Compound; Symmetry; System; Theory; Remark; Result
reaction AlH3(N(CH3)3)(g) + 1/2 [RhCl3]2(g) → RhAl(s) + N(CH3)3(g) + 3 HCl(g); -; -; ωB97M-V with measured sublimation enthalpies and rev-vdW-DF2's formation energy of the solid; this method missed its lab check; ΔH_298K for the reaction -4.55 eV
β-trisilicon tetranitride; -; Hf_Si, total magnetic moment 1 μB for q = -1 and 0 μB for q = -2; r²SCAN; such values missed their lab check; FWHM at 0 K of the luminescence from hole capture by a centre of charge -2 0.74 eV
amorphous WO3 with 4.1 OH per nm² (a model of tungsten's native oxide); -; "reaction O-H* + Hf(NMe2)4 → O-Hf(NMe2)3* + HNMe2 (Hf(NMe2)4 = tetrakis(dimethylamido)hafnium) at a full inhibitor layer of acetic acid (bound by AcOH + OH* → C2H3O2* + H2O; 3.4 per nm²), 1.46 nm² cell"; optB88-vdW//r2SCAN+rVV10; "not checked against measurements; may be too low, as electrons probably enter the slab's coarsely sampled conduction band; one patch of a glass that a learned potential made"; "adsorbed-product state energy with respect to the isolated reactants -2.18 eV; overall reaction energy, separated reactants to separated products -1.90 eV"
Pt2Si; I4/mmm; Pt on Si's site paired with one Si vacancy; PBEsol + transition-state theory with r2SCAN vibrations; "the same calculation in r2SCAN missed its lab check on diffusion in compounds; a lower path may exist"; log10 of the basal-plane defect diffusion coefficient in cm²/s at 300 °C -22.3
reaction SiBr4* → SiBr3* + Br* on Si-terminated ZrSi2(021) (axes c < a < b); -; -; RPBE//rev-vdW-DF2; the reactant is unbound in this method, so this means little; ETS − EIS, with the adsorbed reactant as initial state 0.28 eV
HfO₂ (polar orthorhombic, No. 29) doped with Sc and W on 6.25% and 3.12% of the cation sites respectively; -; mechanically free, single Hf₂₉Sc₂WO₆₄ SQS, monodomain, long axis as 1, polarization as 3, sign of P taken from the fluorite reference; LDA; not checked against measurements; "C44 94 GPa; C55 98 GPa; C66 140 GPa"
amorphous InGaZnO4 of low density (4.75 g/cm³); -; O atom (neighbours Ga at 1.85 Å (which has 5 O), Ga at 1.90 Å (5 O), Ga at 1.91 Å (5 O)), defect-free, quenched sample 5; r2SCAN ΔSCF; "not checked against measurements; a learned potential made the glass"; O 1s chemical shift in binding energy, referenced to the average of all O sites in the defect-free film -0.19 eV
monoclinic hafnium(IV) oxide; P2₁/c; Bᵢ, charge +2, spin 1/2, about C1 symmetry, nucleus: O with 1 B at 1.44 Å and 3 Hf at 2.15 to 2.26 Å, 1.44 Å from the atom with the most spin; r2SCAN on HSE06 geometries; "this charge is never the stable one; in a test radical the isotropic part was over 25% off the all-electron value"; "¹⁷O hyperfine coupling (Axx + Ayy + Azz)/3 -39.6 MHz; ¹⁷O anisotropic hfi parameter (A∥ − a)/2 -10.9 MHz"
tetragonal (P42/nmc) ZrO2 with Sc on 3.12% of the cation sites and F on 1.56% of the anion sites; -; stress-free, one quasi-random Zr31ScO63F cell; HSE06; not checked against measurements; "pseudocubic short-axis length 5.076 angstrom; pseudocubic lattice parameter bpc, with apc ≤ bpc ≤ cpc 5.076 angstrom; largest pseudocubic lattice parameter 5.202 angstrom"
a 4-layer stack of GaSe in AbbA BccB CaaC AbbA stacking; -; sites lettered from the bottom, anions in capitals; HSE06 on r2SCAN+rVV10 geometries; not checked against measurements; "⟨φ⟩_2 − ⟨φ⟩_1 (layer averages of the electrostatic potential at the atoms, numbered from the lowest layer) -7.4 mV; ⟨φ⟩_3 − ⟨φ⟩_2 (layer averages of the electrostatic potential at the atoms, numbered from the lowest layer) -15.6 mV; ⟨φ⟩_4 − ⟨φ⟩_3 (layer averages of the electrostatic potential at the atoms, numbered from the lowest layer) -23.8 mV"
cubic PdAl; P2₁3; single Pd self-diffusion hop by the vacancy mechanism, jump vector (0.2, -0.3, 0.5) in fractional coordinates, jump length 3 Å; RPBE; not checked against measurements; migration barrier 1.74 eV
OH/H-terminated Si(100)-(2×1) (one of each per dimer, all OH on the same side of the dimer row); -; "surface Si atom (bonded to O and 2 Si, and to S of the adsorbate; 1.4 Å below the adsorbate-free surface's top heavy atom) beside adsorbed atomic S, adsorption density 0.85 nm⁻²"; r2SCAN+rVV10; a bond of the surface opens; "r(Si-O) 1.66 angstrom; r(Si-Si) 2.35 angstrom; Si(surface)-S(adsorbate) bond distance 2.17 angstrom"
gaseous Mo(O)H⁻; -; quintet, anion of: hydridooxomolybdenum; ωB97M-V//ωB97X-D3(BJ); "the singlet is spin-contaminated, so the true gap may differ much; a ground state's spin is unsure"; singlet energy relative to the quintet (without ZPE) 0.37 eV
vacuum-separated Hf₀.₅Zr₀.₅O₂ (101) slab containing 6 cation planes and constructed from the non-centrosymmetric orthorhombic structure (space group Pca2_1); -; polarization along c, alternating Hf and Zr planes, 1×2 supercell, 1 O²⁻ moved from the negative to the positive surface per 74 Å² cell; HSE06 on r2SCAN+rVV10 geometries; "this method missed its lab check; the k-mesh can miss a band edge"; "IP (bulk VBM, P⁺ surface) 7.85 eV; IP (bulk VBM, P⁻ surface) 7.20 eV"
polar orthorhombic (Pca2_1) HfO₂, Si on 3.12% of cation sites, uncompensated O vacancies on 3.12% of O sites; -; σ = 0, one Hf₃₁SiO₆₂ SQS supercell, coherent polarization reversal with polar/spacer layer exchange; HSE06 on r2SCAN+rVV10 geometries; not checked against measurements; activation barrier for ferroelectric switching 63.1 meV per formula unit
low quartz (silicon(IV) oxide); -; Ptᵢ, charge +1, spin 1/2, about C2 symmetry, nucleus: O with 2 Si at 1.67 Å and 1 Pt at 2.05 Å, 2.05 Å from the atom with the most spin, mean of 2 alike; HSE06; -; "oxygen-17 hyperfine interaction tensor eigenvalue closest to zero -3.63 MHz; intermediate-magnitude principal value of the ¹⁷O hyperfine tensor -3.74 MHz; ¹⁷O principal hyperfine coupling constant (largest in magnitude) -12.5 MHz; core spin-polarisation contribution to A_iso(¹⁷O) 1.47 MHz"